- α-Al<sub>2</sub>O<sub>3</sub>, (Hf<sub>Al</sub> + F<sub>O</sub>) complex, charge +1, spin 1/2, about C1 symmetry, nucleus: O with 3 Al at 1.81 to 1.96 Å and 1 Hf at 2.12 Å, 2.12 Å from the atom with the most spin: r2SCAN on HSE06 geometries (remark: in a test radical the isotropic part was over 25% off the all-electron value) ¹⁷O hyperfine coupling (A<sub>xx</sub> + A<sub>yy</sub> + A<sub>zz</sub>)/3 -35.0 MHz, ¹⁷O dipolar hyperfine coupling T (A∥ = a<sub>iso</sub> + 2T) -8.16 MHz
- α-cristobalite SiO2(101) with 4.9 single silanols per nm², band of the Si-O stretch of O bonded to Hf and Si (mixed with the Hf-O stretch of O bonded to Hf and Si; one mode per cell) at the reacting site after the step O-HfCl3* + H2O2 → O-HfCl2(OOH)* + HCl (earlier: HfCl4 binds at O-H and loses Cl as HCl), 1.6 nm² cell: HSE06-D3(BJ) (remark: such values missed their lab check in r2SCAN+rVV10; the product may have lower forms) harmonic vibrational wavenumber ν̃ 1031 cm^-1